Computed values

PET-OMat-S (machine-learned potential) run on BiMgRbBr6 (space group P312, trigonal) finished: G_H = 4.70 GPa, E_Hill = 12.40 GPa, elastic constant C11 = 25.15 GPa, elastic constant C12 = 12.86 GPa, elastic constant C13 = 7.75 GPa, elastic constant C33 = 10.25 GPa
DSH run on ZnN6 (space group C2, monoclinic), -1.6% biaxial strain parallel to (001) finished: computed VBM–CBM gap = 6.7 eV
HSE run on Ir2LaB2N (space group I4/mmm, tetragonal) (remark: doubtful: it includes the strain energy of another functional's geometry) finished: formation energy from the elements = -1.1 eV per atom
HSE run on ordered Ta0.5Nb0.5Cr2C2N (space group Imm2, orthorhombic) finished: formation energy from the elements = 0.1 eV per atom
optB88-vdW run on Pd2W (space group Immm, orthorhombic) finished: computed VBM–CBM gap = 0.0 eV
r²SCAN run on La2TlTe (space group Cmcm) finished: frequency of the lowest Γ-point optical mode (negative values denote imaginary frequencies) = 33.23 1/cm
GGA-PBEsol run on ordered Cd0.5Zn0.5Se (space group R3m, rhombohedral), +2% biaxial strain parallel to (0001) finished: V/N = 26 Å³ per atom
GGA-PBEsol run on CaPbF4 (space group P4/mmm, tetragonal) finished: static ε_r = 15